Simulation summary

r2SCAN+rVV10 run on individual Al ad-atom on Al(111) whose topmost layer has one in four atoms replaced by Ag (remark: the added element's arrangement is assumed) finished: distance to the closest Al atom at the energetically most favorable site = 2.66 Å, Δz from the clean surface's topmost atom, at the most stable binding site = 2.01 Å, adatom local spin magnetic moment, magnitude, by Hirshfeld analysis at the energetically most favourable site = 0.00 μ_B
r2SCAN run on Si vacancy decorated with 4 H atoms near the interface of SiO2 on Si-strained Si0.75Ge0.25(110), within Si0.75Ge0.25, 2.9 Å from interface no. 1 (remark: one site in one model; shallow levels aren't counted) finished: charge state stable throughout the band gap of Si0.75Ge0.25 = 0.00 e
PBEsol run on cubic Ni (Fm-3m, No. 225), under [100] uniaxial tensile stress (remark: past the first instability in PBEsol) finished: volume change at 15% tensile strain = 6.4 %, volume change at 17.5% tensile strain = 7.6 %, volume change at 20% tensile strain = 8.8 %, volume change at 22.5% tensile strain = 10.2 %, volume change at 25% tensile strain = 11.8 %, volume change at 27.5% tensile strain = 13.4 %
r2SCAN with HSE06 band edges run on luzonite-type Ga3AlAs4, K_i, chemically ordered alloy, elemental reservoirs (Δμi = 0 for all species) (remark: a lower state may be missing; not checked against measurements) finished: midgap formation energy = 2.54 eV, lowest-formation-energy charge state at midgap = 1 e
r2SCAN+rVV10 run on interstitial hydrogen near the interface between amorphous HfO2 and monolayer MoS2, 0.5 Å deep in the amorphous HfO2 measured from interface #2, number of bonds: 1 to O for charge +1 e, 1 to Hf for charge -1 e (remark: one site in one model; shallow levels aren't counted) finished: energetically favoured defect charge q throughout the energy gap of single-layer MoS2 = 1 e
PBEsol on HSE06 geometries run on 4H-SiC, C_i-Ga_Si, 4H polytype, charge 0, spin 1/2, on the quasi-cubic site of Si, about Cs symmetry, nucleus: C with 1 C at 1.28 Å, 2 Si at 1.80 to 1.97 Å and 1 Ga at 2.20 Å, part of the defect and with the most spin, mean of 2 alike finished: isotropic ¹³C hyperfine coupling constant = 78.8 MHz, b(¹³C) (where A∥ = a + 2b) = 24.9 MHz, Voronoi spin population of the atom = 0.262 electrons
r2SCAN run on non-crystalline In–Ga–Zn oxide with [In]:[Ga]:[Zn] = 3:1:1, Zn atom (bonded to 4 O; 3.98 Å from the defect) at an O vacancy holding one H (charge -1; as H on metal; the missing O was bonded to 2 In, 1 Ga and 1 Zn; nearest metals Zn at 2.0 Å, Ga at 2.1 Å, In at 2.3 Å, In at 2.5 Å and In at 3.2 Å) (remark: such values missed their lab check; a learned potential made the glass; it may ionize in a larger cell; metals trap two of the electrons, and in HSE06 such forms are almost never as stable as charge +1) finished: ⁶⁷Zn quadrupole coupling C_Q (eQV_zz/h) = 8.2 MHz, ηQ = 0.24
r2SCAN+rVV10 run on β-Si3N4(0001) with 6.0 NH2 and 6.0 NH per nm², band of the antisymmetric Si-N stretch of NH bonded to two Si (2 modes per cell) at the reacting site after the step N-H* + HfI4 → N-HfI3* + HI, 1.5 nm² cell (remark: such values missed their lab check in r2SCAN+rVV10; the product may have lower forms) finished: ω_harm (intensity-weighted mean) = 953 cm-1
rev-vdW-DF2 run on clean (0001) surface of ruthenium, band of the symmetric Ru-Mo stretch of Mo bonded to two Cl and four Ru (mixed with the symmetric Mo-Cl stretch of Cl bonded to Mo and Ru; one mode per cell) at the reacting site after the step MoCl3* → MoCl2* + Cl* (earlier: MoCl5 dissociates at its bond to Cl, then the fragment gives Cl to the face), supercell cross-section 1.0 nm² (remark: not checked against measurements; other bonds also changed, which the equation doesn't show; the product may have lower forms) finished: infrared intensity I⊥ (per cell, field perpendicular to the surface plane) = 3.5 km/mol
HSE06 ΔSCF on r2SCAN geometries run on bixbyite Y2O3, O_i-Al_Y, charge +2, on the Y site with 6 O at 2.25 to 2.33 Å, atom: Y with 6 O at 2.19 to 2.69 Å, 3.6 Å from the defect (remark: such values missed their lab check, which had only other elements) finished: Y 3d core-level shift relative to the same site in the perfect crystal = 0.93 eV, Y 3d XPS chemical shift vs. the mean of all yttrium sites in the defect-free crystal = 0.90 eV
r2SCAN+rVV10 run on hydroxylated wurtzite ZnO(0001) surface at a bridging OH coverage of 5.6 nm⁻², band of the bend of OH bonded to three Zn (mixed with the bend of OH bonded to Mo and Zn; Mo-O stretch of OH bonded to Mo and Zn; the lower in wavenumber of 2 such; one mode per cell) at the reacting site after the step O-H* + MoO2Cl2 → O-MoO2Cl* + HCl, supercell cross-section 1.1 nm² (remark: not checked against measurements; the slab has an unscreened polarization field; the product may have lower forms) finished: infrared intensity I⊥ (per cell, field perpendicular to the surface plane) = 2.6 km/mol
rev-vdW-DF2 run on surface reaction ScCl3(ads) → ScCl2(ads) + Cl(ads) on Al/Sc-terminated Al3Sc(111) initially covered with CH3CH(CH2)CH3 at 3.4 per nm², cell cross-section 1.16 nm^2 (remark: the saddle has no imaginary mode on a rigid slab; the layer rearranges into a higher form than its reference, and a lower one may exist) finished: Sc-Cl bond length in the transition state (breaking bond) = 4.45 Å, net Bader charge on the adsorbate in the activated complex = -0.50 e, ZPE correction to Ea,fwd = -0.01 eV